DFT results

According to PBEsol, Sr2BrCl3 [P-4m2] has a hole mass (harmonic mean over directions) of 0.999 m_e, a shear modulus (Hill average) of 12.61 GPa, a Young's modulus (Hill average) of 33.91 GPa, a highest zone-centre vibration of the computed cell of 188.3 cm⁻¹, an energy of mixing from SrCl2 and SrBr2 in the Fm-3m structure of 11.42 meV/atom and a Poisson's ratio (Hill average) of 0.344.
At the r2SCAN level, C1 S3 Sc4 [Cmmm] shows an electron-phonon coupling constant λ of 0.299 and an electrons' mean free path at 300 K of 7.867 nm.
According to HSE06, Ca2 Ga1 Sr1 [P4mm] has a density of states within about 0.2 eV of the Fermi level of 0.672 states/eV per atom and a mean Fermi velocity of 3.824 10⁵ m/s.
According to TASK, Ba3 Hf1 O9 Sn1 Zr1 [P3m1] has a mean electron mass of 0.90 m_e.
According to vdW-DF3-opt2, Cl2 S1 Sr2 [R-3m] has a shear modulus (Hill average) of 12.21 GPa, a Young's modulus (Hill average) of 31.05 GPa, an elastic constant C11 of 59.41 GPa, an elastic constant C12 of 16.89 GPa and an elastic constant C13 of 12.56 GPa.
At the r2SCAN level, Be1 O1 [I4/m] shows an energy of formation of -2.91 eV/atom. As measured, Be1 O1 (bromellite, P63mc) has a formation enthalpy of -145.7 kcal/mol.
According to r2SCAN, Ba1 K2 Mo2 O8 [R-3m] (+1% uniaxial strain along [1-100]) has a mean transverse strain of -0.281 %.
At the MACE-MPA-0 (machine-learned potential) level, Nb8 Pd1 [I4/mmm] shows a shear modulus (Hill average) of 33.43 GPa, a Young's modulus (Hill average) of 94.37 GPa, an elastic constant C11 of 257.5 GPa, an elastic constant C12 of 143.3 GPa, an elastic constant C13 of 137.7 GPa and an elastic constant C33 of 247.3 GPa.
At the PBEsol level, Hg5SSeTe3 [R3m] (+1% uniaxial strain along [0001]) shows a volume of 31.6 Å³/atom.
At the HSE06 level, ordered In0.25Ga0.5Al0.25P0.75Sb0.25 [Cm] shows a theoretical band gap of 1.02 eV.
According to HSE06, RuSe2 [P42/mnm] has a density of states within about 0.2 eV of the Fermi level of 0.347 states/eV per atom.
According to PBEsol, Br4 Cl2 In1 Rb1 Sn1 [C2] (-1.6% biaxial strain in the (001) plane) has a mean electronic relative permittivity of 3.411 and a long-wavelength refractive index (mean over directions) of 1.847.